First-principles data

Cu₂MoNi in #99, Co replacing Ni, sublattice concentration 1/8 by r2SCAN => length of lattice vector a 2.595 Å, lattice constant c 7.270 Å, average bond length at the dopant site (12 nearest neighbors) 2.570 Å, change in average atomic volume 0.240 %
Al₈W₃, (100) slab, ~13 Å thick ({320} of the parent tetragonal lattice) by HSE06 => average DOS within approximately ±0.2 eV of the Fermi level 0.351 states/eV per atom